{"compound": "LiLuNiPb", "space_group": "F-43m", "system": "+0.5% biaxial strain in the (001) plane", "method": "DFT-HSE06", "computed band gap E_g [eV]": 0.37}
{"compound": "Ag2CoSnS4", "space_group": "I-4", "method": "mBEEF", "m_e* [m0]": 0.57}